Calculated properties

compound, system, functional, remark, base-10 logarithm of the reverse rate coefficient in s⁻¹ at 250 °C, log10 of the probability of reaction per gas-surface collision at 250 °C
amorphous HfO₂ with 6.7×10¹⁴ OH/cm², "reaction O-H* + SiMe2(nOct)(NMe2) → O-SiMe2(nOct)* + HNMe2 (SiMe2(nOct)(NMe2) = (dimethylamino)dimethyl(octyl)silane), 2.39 nm² supercell, gas pressure 10 Pa", transition-state theory on optB88-vdW//r²SCAN+rVV10, r2SCAN+rVV10 missed its lab check on sticking probabilities; a lower path may exist; one patch of a glass that a learned potential made, -4.8, -6.7